Computed values

| Formula | System | Method | Remark | Result |
|---|---|---|---|---|
| an adlayer of CH3CH(CH3)O on Al-terminated γ-TiAl(110) | 1.37 nm² cell | optB88-vdW//rev-vdW-DF2 | not checked against measurements | integral formation energy per adsorbate at 0.7 nm⁻² coverage, vs. CH<sub>4</sub>(g), H<sub>2</sub>O(g) and H<sub>2</sub>(g) 0.47 eV; integral formation energy per adsorbate at 1.5 nm⁻² coverage, vs. CH<sub>4</sub>(g), H<sub>2</sub>O(g) and H<sub>2</sub>(g) 0.48 eV; integral formation energy per adsorbate at 2.2 nm⁻² coverage, vs. CH<sub>4</sub>(g), H<sub>2</sub>O(g) and H<sub>2</sub>(g) 0.47 eV; integral formation energy per adsorbate at 2.9 nm⁻² coverage, vs. CH<sub>4</sub>(g), H<sub>2</sub>O(g) and H<sub>2</sub>(g) 0.50 eV; integral formation energy per adsorbate at 3.7 nm⁻² coverage, vs. CH<sub>4</sub>(g), H<sub>2</sub>O(g) and H<sub>2</sub>(g) 0.47 eV; integral formation energy per adsorbate at 4.4 nm⁻² coverage, vs. CH<sub>4</sub>(g), H<sub>2</sub>O(g) and H<sub>2</sub>(g) 0.47 eV |
| an adlayer of CN on Si-terminated TaSi2(10-12) | 1.53 nm² cell | r2SCAN+rVV10//rev-vdW-DF2 | not checked against measurements | integral formation energy per adsorbate at 0.7 nm⁻² coverage, vs. CH<sub>4</sub>(g), NH<sub>3</sub>(g) and H<sub>2</sub>(g) 2.26 eV; integral formation energy per adsorbate at 2.6 nm⁻² coverage, vs. CH<sub>4</sub>(g), NH<sub>3</sub>(g) and H<sub>2</sub>(g) 2.20 eV; integral formation energy per adsorbate at 3.9 nm⁻² coverage, vs. CH<sub>4</sub>(g), NH<sub>3</sub>(g) and H<sub>2</sub>(g) 2.25 eV; integral formation energy per adsorbate at 6.5 nm⁻² coverage, vs. CH<sub>4</sub>(g), NH<sub>3</sub>(g) and H<sub>2</sub>(g) 2.54 eV |
| an adlayer of MoCp on Mo/Si-terminated tetragonal MoSi2(110) | 1.25 nm² cell | r2SCAN+rVV10//rev-vdW-DF2 | not checked against measurements; at best metastable in rev-vdW-DF2 | average formation energy per adsorbate with respect to solid Mo, CH<sub>4</sub> gas and H<sub>2</sub> gas, 4.0 adsorbates/nm² 6.01 eV |
| an adlayer of atomic C on Ru/Si-terminated CsCl-type RuSi(110) | 0.97 nm² cell | optB88-vdW//rev-vdW-DF2 | not checked against measurements; the surface itself rearranges | average formation energy per adsorbed species at 5.1 per square nanometre, relative to CH<sub>4</sub> and H<sub>2</sub> in the gas phase 2.50 eV; average formation energy per adsorbed species at 13.4 per square nanometre, relative to CH<sub>4</sub> and H<sub>2</sub> in the gas phase 2.60 eV |
| H adlayer on the mixed Co/Si-terminated CoSi<sub>2</sub>(110) surface | slab cell with a surface area of 1.21 nm² | rev-vdW-DF2 | not checked against measurements; the surface itself rearranges; at best metastable in rev-vdW-DF2 | mean reaction energy per adsorbate for forming the adlayer from H<sub>2</sub>(g), at 23.9 nm⁻² 0.00 eV |
| cyclopentadienyl adsorbates on tungsten (110) | slab cell with a surface area of 1.14 nm² | r2SCAN+rVV10//rev-vdW-DF2 | not checked against measurements | average formation energy per adsorbed species at 0.9 per square nanometre, relative to CH<sub>4</sub> and H<sub>2</sub> in the gas phase 3.92 eV; average formation energy per adsorbed species at 1.8 per square nanometre, relative to CH<sub>4</sub> and H<sub>2</sub> in the gas phase 3.98 eV; average formation energy per adsorbed species at 3.5 per square nanometre, relative to CH<sub>4</sub> and H<sub>2</sub> in the gas phase 3.96 eV |
| atomic Si adsorbed on Si-terminated NiSi<sub>2</sub>(111) | slab cell with a surface area of 1.15 nm² | RPBE//rev-vdW-DF2 | not checked against measurements | average formation energy per adsorbed species at 0.9 per square nanometre, relative to SiH<sub>4</sub> and H<sub>2</sub> in the gas phase 0.02 eV; average formation energy per adsorbed species at 2.6 per square nanometre, relative to SiH<sub>4</sub> and H<sub>2</sub> in the gas phase 0.10 eV; average formation energy per adsorbed species at 7.8 per square nanometre, relative to SiH<sub>4</sub> and H<sub>2</sub> in the gas phase 0.14 eV; average formation energy per adsorbed species at 15.6 per square nanometre, relative to SiH<sub>4</sub> and H<sub>2</sub> in the gas phase 0.16 eV |
| an adlayer of NH on Si-terminated Mo5Si3(110) | 1.01 nm² cell | optB88-vdW//rev-vdW-DF2 | not checked against measurements; the surface itself rearranges; at best metastable in rev-vdW-DF2 | average formation energy per adsorbed species at 19.9 per square nanometre, relative to NH<sub>3</sub> and H<sub>2</sub> in the gas phase 0.07 eV |